Calculated properties

BeCdSSe in P3m1, no. 156, -1.2% biaxial strain in the (0001) plane / HSE06@PBE / theoretical minimum direct band gap 1.812 eV